Simulation summary

We ran HSE06 on a manganese dopant on a gallium site in monoclinic Ga2O3 (on the 4i site with 6 O neighbours at a mean 2.00 Å) and found that its distance from the Mn atom to its nearest neighbour, O (charge +2) is 1.87 Å, its displacement of the Mn atom from the lattice site (charge +2) is 0.05 Å, its distance from the Mn atom to its nearest neighbour, O (charge +1) is 1.87 Å, its displacement of the Mn atom from the lattice site (charge +1) is 0.04 Å, its distance from the Mn atom to its nearest neighbour, O (charge 0) is 1.89 Å and its displacement of the Mn atom from the lattice site (charge 0) is 0.01 Å. We ran a mean-field microkinetic model on rev-vdW-DF2 (worse than guessing on published processes) on thermal ALD of RhSi on Si-terminated MnP-type RhSi(011) (axes b < a < c) from Rh(acac)3, then SiH4 (doses: 10 Pa for 2 s then 100 Pa for 10 s, with 5 s purges, acac: acetylacetonate) (remark: this model missed its lab check; growth from the precursor alone may be false; the model has no sink for the precursor's carbon, so any that stays limits growth; self-limited growth, with solid SiO2 favoured) and found that its net Rh growth per cycle (400 °C) is 2.8 atoms/nm² and its net Si growth per cycle (400 °C) is 3.8 atoms/nm². When an Ni self-adatom on Ni(100) is calculated with transition-state theory on RPBE (remark: the same calculation in r2SCAN+rVV10 missed its lab check on barriers), the rate per path of hopping in the easiest direction (25 °C) is 4.7 s⁻¹, the rate per path of hopping in the easiest direction (100 °C) is 1100 s⁻¹, the rate per path of hopping in the easiest direction (250 °C) is 600000 s⁻¹ and the rate per path of hopping in the easiest direction (400 °C) is 1.9e+07 s⁻¹. When the reaction SiCl3CH3* → CH3* + SiCl3* on Mo(110) is calculated with RPBE//rev-vdW-DF2 (remark: not checked against measurements), the reaction energy (each species adsorbed separately) is -1.24 eV. When a Mg atom (bonded to 4 O of the surface) of the adsorbed product of the step O-H* + O-Mg(C5H5)* → (O)2Mg* + CpH (earlier: MgCp2 binds at O-H and loses Cp as CpH) on amorphous SiO2 with 4.1 OH per nm² (coverage 0.69 per nm²) is calculated with PBEsol ΔSCF on r²SCAN+rVV10 geometries (remark: not checked against measurements; one small patch, and a learned potential made the glass; the surface is metastable, as it has a lower form; the product may have lower forms), the core-level Mg 2p3/2 binding-energy shift (relative to Mg bonded to 10 C in gaseous MgCp2) is 1.19 eV. When amorphous In-Ga-Zn oxide (In:Ga:Zn = 3:1:1) (defect-free, quenched sample 2) is calculated with r²SCAN ΔSCF (remark: such values missed their lab check; a learned potential made the glass), the change in the mean binding-energy difference O 1s less In 3d (relative to crystalline In2O3) is -0.08 eV, the change in the mean binding-energy difference O 1s less Ga 2p (relative to crystalline β-Ga2O3) is -0.43 eV and the change in the mean binding-energy difference O 1s less Zn 2p (relative to crystalline ZnO) is -0.51 eV. When the gas-phase reaction GaMe3 → GaMe2 + Me is calculated with ωB97M-V//PBE0-D3(BJ) (remark: not checked against measurements), the bond dissociation enthalpy at 298 K is 317.3 kJ/mol, the Gibbs energy of reaction at 298 K and 1 bar is 271 kJ/mol, the Gibbs energy of reaction at 500 K and 1 bar is 239 kJ/mol and the Gibbs energy of reaction at 700 K and 1 bar is 206 kJ/mol. We ran HSE06 on r²SCAN geometries on an In atom (neighbours O at 2.11, 2.15, 2.16 and 2.22 Å; nearest metal In at 3.02 Å; 3.68 Å from the defect) with the most spin in its sphere at an O vacancy holding one H (charge 0; as H on metal; the missing O was bonded to 3 In and 1 Zn; nearest metals In at 2.0 Å, In at 2.1 Å, Zn at 2.4 Å, Zn at 3.2 Å and Zn at 3.2 Å) in amorphous In-Ga-Zn oxide (In:Ga:Zn = 2:1:3) (remark: not checked against measurements; a learned potential made the glass; it may ionize in a larger cell; this method's Ga and In couplings were 30 to 70% too small in two measured radicals; the isotropic part lacks core polarization; this form is never the stable one in HSE06) and found that its isotropic ¹¹⁵In hyperfine coupling is 3328 MHz, its principal ¹¹⁵In hyperfine value (smallest in size) is 3269 MHz, its principal ¹¹⁵In hyperfine value (middle in size) is 3271 MHz and its principal ¹¹⁵In hyperfine value (largest in size) is 3445 MHz. When gaseous SiCl3(OCH2CF3) (name: trichloro(2,2,2-trifluoroethoxy)silane) is calculated with ωB97X-D3(BJ), the shortest Si-Cl distance (center to ligand) is 2.008 Å, the longest Si-Cl distance (center to ligand) is 2.026 Å, the Si-O distance is 1.618 Å, the smallest Cl-Si-Cl angle is 108 degrees, the largest Cl-Si-Cl angle is 111 degrees and the smallest Cl-Si-O angle is 108 degrees. We ran r²SCAN on interstitial H in α-Al2O3 (space group R-3c) (net spin 0 μB at charge +1 and 1 μB at charge 0) (remark: one charge is never the lowest (negative U)) and found that its mass-weighted displacement ΔQ between the charge states (+1/0) is 2.19 amu^½ Å and its largest displacement of an atom between the charge states (+1/0) is 1.00 Å. When acetic acid adsorbed on bare rutile SnO2(110) (coverage 0.78 per nm², intact) is calculated with ωB97M-V//r²SCAN+rVV10 (remark: depends on the slab's thickness; at best metastable, as a reacted form is lower in r2SCAN+rVV10), the adsorption energy (negative if bound) is -1.63 eV. We ran PBEsol on a lone Ru adatom on Cu(100) with Ru substituting for one in four surface-layer atoms (remark: the added element's arrangement is assumed) and found that its distance to the nearest Ru atom (at its lowest site) is 2.22 Å, its height above the clean surface's outermost atom (at its lowest site) is 1.53 Å, its Bader charge (at its lowest site) is -0.04 e and its magnitude of its Hirshfeld spin moment (at its lowest site) is 1.02 μB.